| Crystal | Symmetry | Case | Functional | Remark | Result |
|---|---|---|---|---|---|
| Pd3Au2In2Sn | R3m, no. 160 | - | HSE06 | doubtful: it includes the strain energy of another functional's geometry | formation energy from the elements -0.39 eV atom⁻¹ |
| Ga3B5N4As4 | Cm | neutral As-on-Ga antisite (next to 1 N), 32-atom cell | r2SCAN+rVV10 | doubtful | density of states within about 0.4 eV of the Fermi energy 0.087 states/eV per atom |